Computed values

We ran r2SCAN on the Σ5 (310)[001] symmetric tilt coincidence-site-lattice boundary in CsCl-type NiAl with Si occupying the Al site (one solute per 0.78 nm² of boundary area) (remark: not checked against measurements; the host has moments that may be an artifact) and found that its Rice-Wang change in the work of separation per solute atom (negative if embrittling) (solute at its most stable site on either fracture surface) is -0.27 eV, its change in the work of separation per area (solute at its most stable site on either fracture surface) is -0.06 J/m² and its free-surface segregation energy from a substitutional site in bulk NiAl (negative if bound) (solute at its most stable site on either fracture surface) is -0.54 eV.
When Ag (fcc) sigma-9 (221)[1-10] symmetric tilt boundary containing S (one solute per 0.76 nm² of boundary area) is calculated with RPBE (remark: only its sign in r2SCAN was checked against measurements), the Rice-Wang change in the work of separation per solute atom (negative if embrittling) (solute left where the cleavage finds it) is -0.60 eV.